Q: What does BEEF-vdW on rescaled rev-vdW-DF2 geometries give for substitutional Sb on the Si site 2.8 Å below the Si/Ti-terminated C54-TiSi2(131) surface (shortest axis a, longest axis c) (remark: the same calculation in rev-vdW-DF2 missed its lab check on pure metals)?
A: The ΔE for host + SbH3(g) → host with Sb in place of one Si + 3/2 H2(g) + Si(s) is -0.05 eV and the seg. energy (ref. like site at depth 4.6 Å, negative favors this site) is 0.08 eV.

Q: What does BEEF-vdW on rescaled rev-vdW-DF2 geometries give for Zn in place of one Si atom 5.0 Å below the Si/Ti-terminated TiSi(210) surface (axes b < c < a) (remark: the same calculation in rev-vdW-DF2 missed its lab check on pure metals)?
A: The Zn-for-Si substitution energy vs. solid zinc and silicon is 1.28 eV.

Q: What does r²SCAN+rVV10 on rescaled rev-vdW-DF2 geometries give for TiN(100) with Nb in place of one N atom 4.3 Å below the surface (Nb moves off-site on relaxation) (remark: the same calculation in rev-vdW-DF2 missed its lab check on pure metals)?
A: The Nb-for-N substitution energy vs. solid Nb (Nb source) and NH3(g) less 3/2 H2 (N sink) is 11.30 eV.

Task: estimate the BEEF-vdW on rescaled rev-vdW-DF2 geometries result for substitutional I at a top-layer Si site of the Si/Ti-terminated Ti5Si3(0001) surface (I moves off-site on relaxation) (remark: the same calculation in rev-vdW-DF2 missed its lab check on pure metals).
Answer: ΔE for host + HI(g) → host with I replacing one Si + ½ H2(g) + Si(s) -0.98 eV

Q: What does BEEF-vdW on rescaled rev-vdW-DF2 geometries give for a single H-for-Mo substitution 4.1 Å under the terminating Si plane of Mo3Si(110) (H relaxed to one side of the vacancy, including the energy of vacancy formation) (remark: the same calculation in rev-vdW-DF2 missed its lab check on pure metals)?
A: The E_subst(H_Mo) relative to ½ H2(g) and Mo(s) is 2.32 eV.

Task: estimate the RPBE on rescaled rev-vdW-DF2 geometries result for N-terminated ε-TaN(10-11) with Mo in place of one N atom in the top plane (Mo moves off-site on relaxation) (remark: the same calculation in rev-vdW-DF2 missed its lab check on pure metals).
Answer: Mo-for-N substitution energy vs. solid Mo (Mo source) and NH3(g) less 3/2 H2 (N sink) 3.37 eV

Task: estimate the BEEF-vdW on rescaled rev-vdW-DF2 geometries result for As substituting for one Ru atom at a depth of 4.4 Å in Ru(10-11) (remark: the same calculation in rev-vdW-DF2 missed its lab check on pure metals).
Answer: ΔE for host + AsH3(g) → host with As in place of one Ru + 3/2 H2(g) + Ru(s) 0.02 eV